Simulation summary

When BaMo(AsO4)2 (P-3) is calculated with r²SCAN+U shifted to the HSE06 gap, the ordinary refractive index at 589 nm is 1.99 and the index of refraction along c at a wavelength of 589 nm is 1.98.

We ran r²SCAN+U on Na4CoTeO6 (P2/c) and found that its compression modulus is 80 GPa.

We ran r2SCAN on TlBa2ReO6 (R-3) and found that its electron effective mass m* is 1.10 m₀.

We ran HSE06 on Sb(TeO3)Cl (Pnma) and found that its calculated smallest direct band-gap energy Eg,dir is 4.56 eV, its calculated E_gap with SO coupling is 4.42 eV and its calculated minimum direct band gap with spin-orbit coupling is 4.48 eV.

When Pd2PtSb (F-43m) is calculated with r2SCAN, the calculated bandgap is 0.0 eV.

When Sc2Cr2O7 (C2/m) is calculated with r²SCAN+U, the modulus of rigidity is 55.8 GPa, the Young's modulus E is 150 GPa, the Poisson's ratio ν is 0.34, the calculated density is 3.69 g cm⁻³, the bulk modulus B is 154 GPa and the universal anisotropy factor AU is 0.77.

We ran r2SCAN on Pr5Ru2O12 (C2/m) and found that its magnetic ordering temperature in the mean-field approximation with 4f moments omitted is 600 K, its Curie–Weiss temperature excluding 4f moments is 413 K, its magnon bandwidth is 229 meV and its spin-wave velocity vsw (maximum) is 17 km s⁻¹.

We ran r2SCAN on Ni2Ga (P63/mmc) and found that its DOS at EF is 0.39 per eV per atom.

We ran r²SCAN+rVV10 on C11H10AuCl4N (P-1) and found that its calculated minimum direct band gap with spin-orbit coupling is 1.14 eV.

When Ac2ScMoO6 (P21/c) is calculated with r²SCAN+U, the effective hole mass parallel to b is 2.1 m₀ and the hole effective mass along [100] is 3.0 m₀.

We ran r2SCAN on Mg4AgAu5 (P4/mmm) and found that its imaginary part of the interband dielectric function at 0.5 eV is 72, its imaginary part of the interband dielectric function at 0.75 eV is 33, its imaginary part of the interband dielectric function at 1 eV is 27, its imaginary part of the interband dielectric function at 1.25 eV is 30, its imaginary part of the interband dielectric function at 1.5 eV is 27 and its imaginary part of the interband dielectric function at 2 eV is 10.

When Sc2Pt4AlSi3 (P-4m2) is calculated with r2SCAN, the bare plasma frequency ωpl is 3.99 eV, the square root of the mean-square Fermi velocity is 4.55 ×10⁵ m/s, the ρ0λ product is 15.1 ×10⁻¹⁶ Ω m², the lowest plasma frequency ωp is 3.94 eV, the ωp,max is 4.10 eV and the ρ × λ (best axis) is 14.8 ×10⁻¹⁶ Ω m².